Simulation summary

We ran r²SCAN+rVV10 on a ferroelectric Pca2_1 Hf0.5Zr0.5O2(001) film sandwiched between Mo(110) electrodes under short-circuit conditions (8 cation planes thick, ordered alloy, bcc Mo strained to fit the film, abrupt single-domain model, polarization counted from cubic fluorite, with Nb in place of all the outermost cations and 1/2 O added for each outermost cation at its top interface, polarized away from the top interface, at the interface that the polarization points toward) (remark: not checked against measurements; the film reconstructed here) and found that its areal density of contacts from the film's O to the electrode's Mo is 11.4 per nm², its shortest length of contacts from the film's O to the electrode's Mo is 2.09 Å, its mean length of contacts from the film's O to the electrode's Mo is 2.17 Å, its areal density of contacts from the film's Hf to the electrode's Mo is 13.9 per nm², its shortest length of contacts from the film's Hf to the electrode's Mo is 2.80 Å and its mean length of contacts from the film's Hf to the electrode's Mo is 3.29 Å.
We ran r²SCAN+rVV10 on a shorted capacitor of polar (Pca21) ZrO2 (111) between Mo(111) electrodes (6 cation planes thick, bcc Mo strained to fit the film, abrupt single-domain model, polarization counted from cubic fluorite, at the interface that the polarization points away from) (remark: not checked against measurements; the electrode is strained by up to 6.8%) and found that its areal density of contacts from the film's O to the electrode's Mo is 15.3 per nm², its shortest length of contacts from the film's O to the electrode's Mo is 2.09 Å, its mean length of contacts from the film's O to the electrode's Mo is 2.21 Å, its areal density of contacts from the film's Zr to the electrode's Mo is 30.6 per nm², its shortest length of contacts from the film's Zr to the electrode's Mo is 2.93 Å and its mean length of contacts from the film's Zr to the electrode's Mo is 3.49 Å.